Computed values

According to DFT (r2SCAN), the Mg₂Sc₂Zr(001) surface in I4/mmm (film thickness 11.0 Å) has a specific surface energy of 0.80 J/m2.

At the TM level, Sn-site vanadium in MgGa₂SnN₄ in I4̄2m (1 of 4 replaced) (remark: doubtful) shows a M_tot per cell of 0.926 Bohr magnetons.

According to DFT (r2SCAN), Zn-site Al (Al_Zn) (site 1 of 4) in ordered Cd₀.₅Zn₀.₅S₀.₈₇₅Te₀.₁₂₅ in Pm (1 of 8 replaced) has a calculated largest energy gap near the Fermi level of 0.786 eV and a calculated HOMO-LUMO gap of 0.000 eV.

According to DFT (r2SCAN), the ordered CdSn₀.₅Si₀.₅As₂(100) surface in I4̄ (film thickness 14.9 Å) has an electron affinity χ of 3.95 eV.

At the r2SCAN+rVV10 level, O-site N (N_O) in anti-CdI2-type dititanium monoxide (11.1% N doping) (remark: doubtful: the average over energy may be far from the value at the Fermi level itself, and can even change the other way) shows a DOS near E_F (about ±0.4 eV) of 0.359 states/eV per atom.

According to DFT (PBEsol), BaCuSnSb in Cmcm has a θ_D^el of 211.6 K.

At the DFT (r2SCAN) level, Sr-site Hf (Hf_Sr) (next to 3 Au and 4 Cu) in Sr₂AuCu in P2₁/m (1 of 16 replaced) shows a unit-cell parameter a of 6.107 angstrom, a cell length b of 4.521 angstrom, a length of lattice vector c of 8.642 angstrom, a doped-site bond distance d_avg, averaged over the 7 nearest neighbours of 2.919 angstrom and a change in cell volume per atom of -3.271 %.

At the N12 level, MnFe in P6̄m2 (remark: doubtful: it includes the strain energy of another functional's geometry) shows an E_form of -0.04 eV atom⁻¹.

At the DFT (r2SCAN) level, Ge substituting for Si (4-fold site) in Ca2Ni4AlSi3 in C222 (1 in 9) shows a unit-cell parameter a of 5.591 angstrom, a cell length b of 5.616 angstrom, a length of lattice vector c of 9.775 angstrom, a doped-site bond distance d_avg, averaged over the 4 nearest neighbours of 2.448 angstrom and a change in cell volume per atom of 0.598 %.

At the HSE06+D3(BJ) level, ordered In₀.₂₅Ga₀.₇₅Te in P6₃mc shows a calculated largest energy gap near the Fermi level of 0.940 eV and a calculated HOMO-LUMO gap of 0.940 eV.

According to r2SCAN-L, a neutral Ta-on-Mo antisite (8-fold site) in Ta3WMo4 in P4/mmm (32-atom cell) has a DOS near E_F (about ±0.4 eV) of 0.626 states/eV per atom.

At the DFT (PBEsol) level, ordered Mg₀.₅Cd₂.₅La₄Ge in I4/mmm shows an E_form of -0.40 eV atom⁻¹.

At the hybrid DFT (HSE06) level, a neutral Hf vacancy (V_Hf) (site 1 of 2) in Hf₃Zr₄N₇ in C2/m (42-atom supercell, referenced to the pure elements) (remark: doubtful: it includes the strain energy of another functional's geometry) shows an energy of formation of 2.22 eV.

According to DFT (r2SCAN), the (10-10) surface of Hf2Mn3Fe in P63/mmc (8.3 Å film) (remark: doubtful) has a specific surface energy of 1.86 J/m2.

At the DFT (r2SCAN) level, Au₄Ag₂LiCd₂ in Cm shows a DOS near E_F (about ±0.4 eV) of 0.258 states/eV per atom and an alloy formation enthalpy from the C2/m parent compounds Au₄Ag₂Li₃ and Au₄Ag₂Cd₃ of -10.21 meV per atom.

At the BEEF-vdW level, the Co₄PdAl₅(110) surface in P4/mmm (film thickness 6.0 Å) shows a WF of 4.95 eV.